## CdI2-type Se2Zr, Mn-on-Zr substitution (Mn_Zr), in the growth regime where the defect forms most readily
r2SCAN+rVV10 with HSE06 band edges results
formation energy with Fermi level in mid gap: 0.70 eV

## xenotime O4PY, Hf-on-Y substitution (Hf_Y), in the growth regime where the defect forms most readily
r2SCAN with HSE06 band edges results
formation energy with Fermi level in mid gap: 0.44 eV